Y₄As₂PSe in #10 by r²SCAN → ε1 at 633 nm 8.0, Im(ε) at 633 nm 5.0
PtAu in #65 by r²SCAN → ε1 at 633 nm -14, Im(ε) at 633 nm 17